GFN1-xTB (tight binding) run on Se2W, nanosheet, biaxial strain ε∥ = +1% (remark: without LO-TO splitting) finished: top optical phonon = 306 cm⁻¹